Computed values

Formula & Symmetry & Theory & Mean Bader basin volume (Cr) [Å³] & Mean Bader basin volume (Pt) [Å³] & Mean Bader basin volume (Ge) [Å³] \\
\hline
Cr2Pt9Ge & P4/mmm & r²SCAN & 9.5 & 16.5 & 11.9 \\